Task: estimate the DFT-r2SCAN result for calcium on the nickel site in Cu3Au-type InNi3 (1 of 24 replaced).
Answer: substitution energy 1.26 eV